Computed values

TiCuGe2 (P4/nmm) | r2SCAN | magnetic moment: 0.00 μB/atom